First-principles data

Calculations on OsP2(101) on top of Ge(110), coincidence cell 2 with r²SCAN+rVV10 with HSE06 band edges yield an Ev(OsP2) - Ev(Ge) of -0.501 eV and an Ec(OsP2) - Ec(Ge) of 0.204 eV.
Calculations on BaSnO3(100) on top of LaOBr(001) with r²SCAN+rVV10 with HSE06 band edges yield an Ev(BaSnO3) - Ev(LaOBr) of 1.87 eV and an Ec(BaSnO3) - Ec(LaOBr) of -0.574 eV.
With r²SCAN+rVV10 with HSE06 band edges, we obtain for AlSb(110) on top of t-HfO2(100) an Ev(AlSb) - Ev(HfO2) of 4.56 eV and an Ec(AlSb) - Ec(HfO2) of -0.188 eV.
Calculations on RbH(110) on top of RbCl(100), coincidence cell 2 with r²SCAN+rVV10 with HSE06 band edges yield an Ev(RbH) - Ev(RbCl) of 2.77 eV and an Ec(RbH) - Ec(RbCl) of 0.376 eV.
Calculations on ilmenite-type CaSnO3(10-14) on top of SnO2(100), coincidence cell 2 with r²SCAN+rVV10 with HSE06 band edges yield an Ev(CaSnO3) - Ev(SnO2) of 0.363 eV and an Ec(CaSnO3) - Ec(SnO2) of 2.31 eV.
Calculations on MoO3(100) on top of Ba2ZrS4(110) with r²SCAN+rVV10 with HSE06 band edges yield an Ev(MoO3) - Ev(Ba2ZrS4) of -2.67 eV and an Ec(MoO3) - Ec(Ba2ZrS4) of -0.826 eV.
Calculations on Y2MoO6(100) on top of HgF2(100) with r²SCAN+rVV10 with HSE06 band edges yield an Ev(Y2MoO6) - Ev(HgF2) of 1.30 eV and an Ec(Y2MoO6) - Ec(HgF2) of 2.14 eV.
Calculations on ZnAl2O4(110) on top of SiGe(110) with r²SCAN+rVV10 with HSE06 band edges yield an Ev(ZnAl2O4) - Ev(SiGe) of -3.99 eV and an Ec(ZnAl2O4) - Ec(SiGe) of 1.04 eV.
Calculations on Ba2CaWO6(112) on top of GaAs(110) with r²SCAN+rVV10 with HSE06 band edges yield an Ev(Ba2CaWO6) - Ev(GaAs) of -3.01 eV and an Ec(Ba2CaWO6) - Ec(GaAs) of -0.0671 eV.
Calculations on K2SiF6(110) on top of Ge(110) with r²SCAN+rVV10 with HSE06 band edges yield an Ev(K2SiF6) - Ev(Ge) of -6.09 eV and an Ec(K2SiF6) - Ec(Ge) of 3.45 eV.
Calculations on Ba2ZnAs2(010) on top of HfGeO4(112), coincidence cell 2 with r²SCAN+rVV10 with HSE06 band edges yield an Ev(Ba2ZnAs2) - Ev(HfGeO4) of 2.42 eV and an Ec(Ba2ZnAs2) - Ec(HfGeO4) of -2.71 eV.
Calculations on GaPO4(0001) on top of Ta2O5(100), coincidence cell 2 with r²SCAN+rVV10 with HSE06 band edges yield an Ev(GaPO4) - Ev(Ta2O5) of -0.814 eV and an Ec(GaPO4) - Ec(Ta2O5) of 1.21 eV.
Calculations on F-43m InP(110) on P63/mmc AgCoO2(10-10) with r²SCAN+rVV10 with HSE06 band edges yield an Ev(InP) - Ev(AgCoO2) of 0.809 eV and an Ec(InP) - Ec(AgCoO2) of -0.604 eV.
With r²SCAN+rVV10 with HSE06 band edges, we obtain for Amm2 BaTiO3(100) on Fd-3m Ge(100) an Ev(BaTiO3) - Ev(Ge) of -3.21 eV and an Ec(BaTiO3) - Ec(Ge) of -0.363 eV. Experimentally, the interface of Ge with BaTiO3 has a conduction band offset of 0.1 eV (in size, approximate; epitaxial a-axis film on Ge with half-monolayer Sr template).
Calculations on R-3m Ge4As2Te7(0001) on F-43m InP(111)A, fit 2 with r²SCAN+rVV10 with HSE06 band edges yield an Ev(Ge4As2Te7) - Ev(InP) of 0.158 eV.
With r²SCAN+rVV10 with HSE06 band edges, we obtain for InGaP2(112) [zincblende (110)] on top of ZnGeN2(010) an Ev(InGaP2) - Ev(ZnGeN2) of 1.32 eV and an Ec(InGaP2) - Ec(ZnGeN2) of -0.167 eV.